Computed values

gallium antimonide (#216), Ga-site Cd in the core of the 30° Ga-core Shockley partial, Burgers vector 1/6⟨112⟩, line along ⟨110⟩, glide plane (111), core structure: glide set, with its core atoms paired along the line, one defect per 17.3 Å of line / r²SCAN / shortest bond length of Cd at the dislocation core in the -1 charge state: 2.79 Å / Löwdin charge on Cd at the dislocation core in charge state -1: 1.18 e / distance from the dislocation core center to the most stable site, q = -1: 3.7 Å / Voronoi excess volume, before segregation, of its most favourable core site at charge -1: 5.0 %
zinc oxide (#186), Cd substituting for Zn at an a-type threading edge dislocation (TED), Burgers vector 1/3⟨11-20⟩, line along [0001], glide plane (1-100), core structure: 8 ring, one defect per 10.4 Å of line / r²SCAN / shortest bond length of Cd at the dislocation core in the 0 charge state: 2.27 Å / Löwdin charge on Cd at the dislocation core in charge state 0: 1.43 e / distance from the dislocation core center to the most stable site, q = 0: 2.1 Å / Voronoi excess volume, before segregation, of its most favourable core site at charge 0: 3.1 %